First-principles data

DFT-PBEsol run on AuMn in Pm-3m, neutral Mn antisite on the Au site (Mn_Au), 32-atom cell finished: mean outward shift of the defect site's first shell of neighbours = -0.011 Å, largest shift of a host atom = 0.053 Å
PET-OMAD-S (machine-learned potential) run on Sc2InAl2N5 in R3m, Zn substituting for In, 1 in 4 finished: substitution energy = 0.11 eV
DFT (LDA) run on Sc2SeTe2 in R3m, sheet, 1 layer (remark: doubtful) finished: ionization energy = 5.49 eV
PBE+D3(BJ) run on CsAuO in I4/mmm finished: energy of formation = -0.90 eV/atom
DFT-PBE run on YScCu2 in P4/mmm finished: bulk modulus = 77 GPa
MACE-MPA-0 (machine-learned potential) run on ScAlN2 in P3m1 finished: volume = 12.5 Å³/atom
DFT-PBE run on InGaO3 in R32, Sn incorporated on the In sublattice (Sn_In), 1 in 8 finished: lattice constant a = 5.359 Å, lattice constant c = 14.18 Å, mean distance from the doped site to its 6 nearest neighbours = 2.133 Å, change in volume per atom = 0.938 %
SevenNet-l3i5 (machine-learned potential) run on Ti3NbAl2C2 in P3m1, (11-20) surface plane, 7.7 Å film finished: surface energy = 2.20 J/m2
DFT-PBEsol run on PaC2, (001) film, about 9 Å thick finished: density of states within about 0.2 eV of the Fermi level = 0.772 states/eV per atom
PET-OMat-S (machine-learned potential) run on Si7C in P-43m finished: energy of formation = 0.16 eV/atom
PBE+D3(BJ) run on ZrSnSSe3 in Cm, sheet, 2 layers finished: density of states within about 0.2 eV of the Fermi level = 0.192 states/eV per atom
MACE-MPA-0 (machine-learned potential) run on In4P3As in Amm2, neutral P-on-As antisite, 32-atom cell, from the pure elements finished: defect formation energy = -0.02 eV
r²SCAN+D3(BJ) run on wurtzite AlP in P6_3mc, (10-10) surface plane, 6.7 Å film (remark: doubtful: it includes the strain energy of another functional's geometry) finished: surface energy = 1.03 J/m2
DFT-PBE run on GeSi2 in Pm, Ga incorporated on the Si sublattice (Ga_Si) (site 6 of 8), 12.5% Ga finished: lattice constant a = 6.855 Å, lattice constant b = 3.939 Å, lattice constant c = 9.737 Å, mean distance from the doped site to its 4 nearest neighbours = 2.464 Å, change in volume per atom = 1.724 %
r²SCAN+D4 run on defect chalcopyrite ZnAl2Se4, neutral Al-site vacancy (V_Al) (site 1 of 2), 35-atom cell, from the pure elements (remark: doubtful: it includes the strain energy of another functional's geometry) finished: defect formation energy = 4.47 eV
DFT-PBEsol run on InAl2GaAsPSb2 in Cm finished: hole mass (harmonic mean over directions) = 0.128 m_e, shear modulus (Hill average) = 32.24 GPa, Young's modulus (Hill average) = 82.02 GPa, highest zone-centre vibration of the computed cell = 359.5 cm⁻¹, energy of mixing from InGa3AsPSb2 and InAl3AsPSb2 in the Cm structure = 4.159 meV/atom